Q: What does PET-OMat-S (machine-learned potential) give for Nb2Ta4C3N3 (#189) (m/n superlattice, m = 1, n = 1)?
A: The bulk modulus is 305 GPa.

Task: estimate the PET-OMat-S (machine-learned potential) result for NbMoCr2Al2C2 (P3m1) (1 + 1 superlattice).
Answer: bulk modulus 167 GPa

Task: estimate the PET-MAD-S 1.6 (machine-learned potential) result for ordered Nb3Al0.5Ga0.5 (#115) (m/n superlattice, m = 2, n = 2).
Answer: bulk modulus 132 GPa

Task: estimate the SevenNet-0 (machine-learned potential) result for IrNiPtCu3 (P3m1) (1 + 1 superlattice).
Answer: bulk modulus 182 GPa

Task: estimate the PBE result for La4Sb2F4BrCl (#25) (m/n superlattice, m = 1, n = 1).
Answer: bulk modulus 57 GPa

Task: estimate the PET-MAD-S 1.6 (machine-learned potential) result for PtK2SeS (#47) (m/n superlattice, m = 1, n = 1).
Answer: bulk modulus 34 GPa

Q: What does PET-OMAD-S (machine-learned potential) give for TiPtSiGe (P21) (2 + 2 superlattice)?
A: The bulk modulus is 145 GPa.

Task: estimate the CHGNet 0.3.0 (machine-learned potential) result for TaVO4 (#119).
Answer: bulk modulus 140 GPa

Task: estimate the Stillinger-Weber (force field) result for HgCd3S2Te2 (#156).
Answer: bulk modulus 48 GPa

Task: estimate the GFN1-xTB (tight binding) result for 2H-tungsten diselenide.
Answer: bulk modulus 55 GPa
As measured, WSe2 (P63/mmc) has a bulk modulus of 72 GPa.

Q: What does PET-OMat-S (machine-learned potential) give for Ti2PI (#187)?
A: The bulk modulus is 86 GPa.

Task: estimate the MACE-MPA-0 (machine-learned potential) result for SnHfBaSrO6 (#123) (m/n superlattice, m = 2, n = 2).
Answer: bulk modulus 146 GPa

Q: What does MACE-MPA-0 (machine-learned potential) give for Ga3Al3P2As4 (#31) (m/n superlattice, m = 2, n = 2)?
A: The bulk modulus is 79 GPa.

Q: What does PET-OMAD-S (machine-learned potential) give for InAlAsBi (Pmm2)?
A: The bulk modulus is 47 GPa.

Q: What does MACE-MPA-0+D3(BJ) (machine-learned potential) give for In2Ga2Sb3As (Cm) (1 + 1 superlattice)?
A: The bulk modulus is 50 GPa.

Task: estimate the PET-OMat-S (machine-learned potential) result for Al2Co4TiTa (#123) (m/n superlattice, m = 1, n = 1).
Answer: bulk modulus 176 GPa

Task: estimate the PET-OMAD-S (machine-learned potential) result for SnTa6Sb (#200) (m/n superlattice, m = 1, n = 1).
Answer: bulk modulus 184 GPa

Q: What does rigid-ion Morse (force field) give for Sn2ZnMgO6 (#6) (m/n superlattice, m = 1, n = 1) (remark: doubtful: it relaxed to a cell whose proportions differ from the given one's by over 8%)?
A: The bulk modulus is 133 GPa.

Task: estimate the MACE-MPA-0 (machine-learned potential) result for SnZrHfSiO8 (#25) (m/n superlattice, m = 2, n = 2).
Answer: bulk modulus 195 GPa

Q: What does PBE+D3(BJ) give for HfSeS (#156) (m/n superlattice, m = 3, n = 3)?
A: The bulk modulus is 39 GPa.

Task: estimate the PET-OMat-S (machine-learned potential) result for Cu2Ni2RhCo (#25) (m/n superlattice, m = 1, n = 1).
Answer: bulk modulus 182 GPa

Q: What does PET-OMat-S (machine-learned potential) give for EuSrAg2As2 (P-3m1)?
A: The bulk modulus is 50 GPa.

Task: estimate the PET-MAD-S 1.6+D3(BJ) (machine-learned potential) result for Mg3CdSe2S2 (#8) (m/n superlattice, m = 1, n = 1).
Answer: bulk modulus 55 GPa

Task: estimate the Stillinger-Weber (force field) result for Zn4S2TeSe (#121).
Answer: bulk modulus 81 GPa

Q: What does PET-OMAD-S (machine-learned potential) give for W2Ta2TiZr (#53) (m/n superlattice, m = 2, n = 2)?
A: The bulk modulus is 184 GPa.

Task: estimate the PET-OMat-S (machine-learned potential) result for VTaC2 (#44).
Answer: bulk modulus 291 GPa

Q: What does MACE-MPA-0 (machine-learned potential) give for Al2GaScO6 (#8) (m/n superlattice, m = 1, n = 1)?
A: The bulk modulus is 163 GPa.

Task: estimate the PET-OMAD-S (machine-learned potential) result for K2SnGeSb2 (P3m1) (1 + 1 superlattice).
Answer: bulk modulus 23 GPa

Q: What does PET-OMAD-S (machine-learned potential) give for Re2V2ZrHf (#51) (m/n superlattice, m = 2, n = 2)?
A: The bulk modulus is 181 GPa.

Task: estimate the GFN1-xTB (tight binding) result for zinc-blende AlP (F-43m).
Answer: bulk modulus 69 GPa
Experiment gives it a bulk modulus of 95 GPa.

Q: What does SevenNet-0 (machine-learned potential) give for CsCl-type FeCr (m/n superlattice, m = 1, n = 1)?
A: The bulk modulus is 249 GPa.

Task: estimate the PET-MAD-S 1.6 (machine-learned potential) result for CuAu-ordered Ga2SbAs (P-4m2) (1 + 1 superlattice).
Answer: bulk modulus 56 GPa